PET-MAD-S 1.6 (machine-learned potential) run on Na4Cd4As3P (P-43m) finished: ΔHf = -0.47 eV per atom